Calculated properties

When Co$_{6}$FeMn (P4/mmm) is calculated with MACE-MPA-0 (machine-learned potential) (remark: without LO-TO splitting), the highest zone-center phonon frequency is 217 cm⁻¹.

When Pd6GeSi2 (P-6) (at 3 GPa) is calculated with SevenNet-0 (machine-learned potential), the volume is 14.6 Å³ per atom.

We ran PBEsol on Zr2MoN3 (P-3m1) (-2.4% uniaxial strain along [0001]) and found that its lattice constant a is 3.209 Å, its lattice constant c is 7.389 Å, its density is 8.074 g/cm³, its mean distance to the nearest neighbour is 2.211 Å, its shortest distance from Zr to its first shell of neighbours is 2.216 Å and its longest distance from Zr to its first shell of neighbours is 2.274 Å.

We ran PBE on VNb (Cmmm) (+2.25% shear strain between [100] and [001]) and found that its density of states within about 0.2 eV of the Fermi level is 1.595 states/eV per atom, its mean Fermi velocity is 4.002 10⁵ m/s, its energy relative to the unstrained cell is 0.002 meV/atom and its shear stress is 0.114 GPa.

We ran r²SCAN on VNbTa$_{2}$O$_{10}$ (Pm) (-1.6% biaxial strain in the (001) plane) and found that its calculated band gap is 1.75 eV.

When CrNaO$_{2}$ (C2/m) is calculated with PBEsol (remark: doubtful), the mean electron effective mass is 1.52 electron masses.

When ordered Sn$_{0.5}$Ge$_{0.25}$Si$_{0.25}$ (P$\bar{4}$m2) is calculated with TPSS, the volume is 28.7 Å³ per atom.

When ordered ZnSn$_{0.5}$Ge$_{0.5}$O$_{3}$ (R3) is calculated with PBEsol, the lattice constant a is 5.154 Å, the lattice constant c is 13.57 Å, the density is 6.670 g/cm³ and the mean distance to the nearest neighbour is 1.945 Å.